DFT results

compound  space group  case  functional  remark  ΔE_rxn per atom removed (overall reaction) [eV]
ScF3(100) (6-fold coordinated site)  -  reaction Sc* + 3 F* + Si(CH3)3(OCH3)(g) → Sc vacancy + ScF2(OCH3)(g) + SiF(CH3)3(g) at a top Sc atom (originally bonded to 6 F), surface area of 1.62 nm² per cell  r2SCAN+rVV10  this method missed its lab check on which materials etch; includes a rearrangement of the surface; the vacancy's form may be peculiar to r2SCAN+rVV10  4.52
MnCl2(10-14)  -  reaction Mn* + 2 Cl* + 2 HCOOH(g) → Mn vacancy + Mn(HCOO)2(g) + 2 HCl(g) at a top Mn atom (originally bonded to 5 Cl), surface area of 1.58 nm² per cell  RPBE//r2SCAN+rVV10  r2SCAN+rVV10 missed its lab check on which materials etch  1.70
β-ZrF4(100) plus one ZrF4 formula unit  -  reaction Zr* + 4 F* + HCOOH(g) → ZrF3(HCOO)(g) + HF(g) at the added Zr atom (originally bonded to 6 F), surface area of 1.54 nm² per cell  r2SCAN+rVV10  this method missed its lab check on which materials etch  2.25
MgF2(s)  P42/mnm  etch reaction MgF2(s) + 2 C2H6(g) → Mg(C2H5)2(g) + 2 HF(g)  rev-vdW-DF2//r2SCAN+rVV10  only r2SCAN+rVV10 has a lab check's verdict  8.25
HfF4(100) plus one HfF4 unit  -  reaction Hf* + 4 F* + 4 HBr(g) → HfBr4(g) + 4 HF(g) at the added Hf atom (originally bonded to 6 F), surface area of 1.52 nm² per cell  r2SCAN+rVV10  this method missed its lab check on which materials etch  2.87
LaF3(0001)  -  reaction La* + 3 F* + 3 Hdmae(g) → La vacancy + La(dmae)3(g) + 3 HF(g) (dmae = 2-dimethylaminoethoxide) at a top La atom (originally bonded to 9 F), surface area of 1.33 nm² per cell  ωB97M-V//r2SCAN+rVV10  r2SCAN+rVV10 missed its lab check on which materials etch  6.98
SnF4(001)  -  reaction Sn* + 4 F* + 4 C2H6(g) → Sn vacancy + Sn(C2H5)4(g) + 4 HF(g) at a top Sn atom (originally bonded to 6 F), 1.65 nm² cell  ωB97M-V//r2SCAN+rVV10  r2SCAN+rVV10 missed its lab check on which materials etch  7.39
GaF3(s)  R-3c  etch reaction GaF3(s) + 3 Hdmae(g) → Ga(dmae)3(g) + 3 HF(g) (dmae = 2-dimethylaminoethoxide)  rev-vdW-DF2//r2SCAN+rVV10  only r2SCAN+rVV10 has a lab check's verdict  1.60